First-principles data

HSE06 gives CaZn2Al2 in P4/nmm a density of states within about 0.4 eV of the Fermi level of 0.302 states/eV per atom.